{"formula": "FeSi-type PdGa", "xc": "r2SCAN", "density of states at the Fermi energy [per eV per atom]": 0.26}
{"formula": "SrZn4Ga2", "sg": "Cmmm", "xc": "r2SCAN", "density of states at the Fermi energy [per eV per atom]": 0.27}
{"formula": "Rb2Cr3As3", "sg": "Amm2", "xc": "r2SCAN", "density of states at the Fermi energy [per eV per atom]": 0.22}
{"formula": "Nb9Mo", "sg": "P2_1/m", "xc": "r2SCAN", "density of states at the Fermi energy [per eV per atom]": 1.26}
{"formula": "BaNiGa6", "sg": "P4/mmm", "xc": "r2SCAN", "density of states at the Fermi energy [per eV per atom]": 0.26}
{"formula": "RbFeVSe3", "sg": "P2_1/m", "xc": "r2SCAN", "density of states at the Fermi energy [per eV per atom]": 0.22}
{"formula": "V4W3Ru2", "sg": "P-3m1", "xc": "r2SCAN", "density of states at the Fermi energy [per eV per atom]": 0.59}
{"formula": "CaIr2Zn9", "sg": "I4_1/amd", "xc": "r2SCAN", "density of states at the Fermi energy [per eV per atom]": 0.36}
{"formula": "Pd3TiSe4", "sg": "P-43m", "xc": "r2SCAN+rVV10", "density of states at the Fermi energy [per eV per atom]": 0.61}
{"formula": "Ru2AlB2", "sg": "I4/mmm", "xc": "r2SCAN", "density of states at the Fermi energy [per eV per atom]": 0.27}
{"formula": "1T-NiTe2", "sg": "P-3m1", "xc": "r2SCAN+rVV10", "density of states at the Fermi energy [per eV per atom]": 0.52}
{"formula": "Ag2Au", "sg": "Immm", "xc": "r2SCAN", "density of states at the Fermi energy [per eV per atom]": 0.24}
{"formula": "CoFeSe4", "sg": "P21/c", "xc": "r2SCAN", "density of states at the Fermi energy [per eV per atom]": 0.28}
{"formula": "AgZnAl2", "sg": "R-3m", "xc": "r2SCAN", "density of states at the Fermi energy [per eV per atom]": 0.26}
{"formula": "Mg14GaBi", "sg": "P-6m2", "xc": "r2SCAN", "density of states at the Fermi energy [per eV per atom]": 0.35}
{"formula": "ZrZnSi", "sg": "Pnma", "xc": "r2SCAN", "density of states at the Fermi energy [per eV per atom]": 0.15}